Formula & Space group & Theory & Result & measured \\
\hline
NaTmTl$_{2}$ & Fm-3m & r2SCAN & mass per unit volume 9.76 g/cm^3; E$_{compound}$ − E$_{competing}$ phases 28 meV per atom; total density of states (TDOS) at E$_{F}$ 0.23 per eV per atom & - \\
LaNiCu4 & P-6m2 & r2SCAN & mass per unit volume 8.29 g/cm^3; E$_{compound}$ − E$_{competing}$ phases -3 meV per atom; cohesion energy 4.20 eV/atom; total density of states (TDOS) at E$_{F}$ 0.47 per eV per atom & - \\
LaRh3C & Pm-3m & r2SCAN & mass per unit volume 10.06 g/cm^3; E$_{compound}$ − E$_{competing}$ phases 29 meV per atom; cohesion energy 5.99 eV/atom; total density of states (TDOS) at E$_{F}$ 0.17 per eV per atom & - \\
NbO$_{2}$F & Cc & r2SCAN+rVV10 & mass per unit volume 4.35 g/cm^3; cohesion energy 6.39 eV/atom & NbO2F (cubic, Pm-3m): density 4 g/cm³ (298 K) \\
LaGe & Pnma & r2SCAN+rVV10 & mass per unit volume 6.59 g/cm^3; total density of states (TDOS) at E$_{F}$ 0.73 per eV per atom & - \\
ScZrC2 & R-3m & r2SCAN & mass per unit volume 5.13 g/cm^3; E$_{compound}$ − E$_{competing}$ phases 138 meV per atom; cohesion energy 6.90 eV/atom; total density of states (TDOS) at E$_{F}$ 0.48 per eV per atom & - \\
BaGa$_{3}$Al$_{2}$ & I4/mmm & r2SCAN & mass per unit volume 4.86 g/cm^3; E$_{compound}$ − E$_{competing}$ phases 110 meV per atom; cohesion energy 3.24 eV/atom; total density of states (TDOS) at E$_{F}$ 0.34 per eV per atom & - \\
ScAlB$_{4}$ & Immm & r2SCAN & mass per unit volume 3.42 g/cm^3; cohesion energy 5.87 eV/atom; total density of states (TDOS) at E$_{F}$ 0.211 per eV per atom & - \\
Sr$_{2}$Pb$_{2}$BrCl$_{7}$ & Pm & r2SCAN+rVV10 & mass per unit volume 4.82 g/cm^3; E$_{compound}$ − E$_{competing}$ phases 19 meV per atom; cohesion energy 3.86 eV/atom & - \\
Nb$_{4}$AlC$_{3}$ MAX phase & - & r2SCAN & mass per unit volume 6.95 g/cm^3; E$_{compound}$ − E$_{competing}$ phases 10 meV per atom; cohesion energy 7.17 eV/atom; total density of states (TDOS) at E$_{F}$ 0.28 per eV per atom & density 7 g/cm³ (413 MAX phase) \\
HBO$_{2}$ & Pmn2$_{1}$ & r2SCAN & mass per unit volume 2.85 g/cm^3; E$_{compound}$ − E$_{competing}$ phases 154 meV per atom; cohesion energy 5.41 eV/atom & HBO2 (cubic, P-43n): density 2.487 g/cm³ (single crystal) \\
clinocervantite (SbO$_{2}$) & - & r2SCAN & mass per unit volume 6.61 g/cm^3; E$_{compound}$ − E$_{competing}$ phases -85 meV per atom; cohesion energy 4.24 eV/atom & SbO2 (phase not stated): density 6.695 g/cm³ (specific gravity), cohesive energy 4.1853 eV per atom (0 K) \\
YTiO$_{3}$Cl & C2/m & r2SCAN & mass per unit volume 4.09 g/cm^3; E$_{compound}$ − E$_{competing}$ phases -23 meV per atom; cohesion energy 6.51 eV/atom & - \\
NaBa$_{2}$NH$_{2}$ & R-3m & r2SCAN+rVV10 & mass per unit volume 4.28 g/cm^3; E$_{compound}$ − E$_{competing}$ phases 52 meV per atom; cohesion energy 3.06 eV/atom & - \\
BiScO$_{4}$ & Cmmm & r2SCAN & mass per unit volume 6.83 g/cm^3; E$_{compound}$ − E$_{competing}$ phases 22 meV per atom; cohesion energy 5.08 eV/atom & - \\
K2PbCl6 & P-3 & r2SCAN+rVV10 & mass per unit volume 3.34 g/cm^3; cohesion energy 3.00 eV/atom & - \\